Q: What does PBEsol give for LiF [P6<sub>3</sub>/mmc, No. 194] (partner: Li(001))?
A: The PBEsol work of adhesion W<sub>ad</sub> of the interface with Li(001) is 0.60 J m-2, the wetting ratio with the lithium (001) surface calculated using the PBEsol functional is 0.62 and the interface energy with Li(001) (PBEsol) is 0.56 J m-2.